Calculations on InGaAsP (space group I2$_{1}$2$_{1}$2$_{1}$) with r2SCAN+rVV10 yield a magnetic moment of 0.00 μB/atom.
With r2SCAN meta-GGA, we obtain for the (010) surface of Na$_{2}$ZnS$_{2}$ (space group Ibam) a surface energy of 0.33 J/m2.
Calculations on Ti(SeO3)2 (space group P21/c) with r2SCAN meta-GGA yield a density of 3.94 g/cm³, an energy above competing phases of -55 meV/atom and a cohesive energy of 4.61 eV/atom.
Calculations on Ti4GeN3 (space group P63/mmc) with r2SCAN meta-GGA yield a density of 5.73 g/cm³, an energy above competing phases of 10 meV/atom, a cohesive energy of 6.24 eV/atom and a states at Fermi level of 0.45 per eV per atom.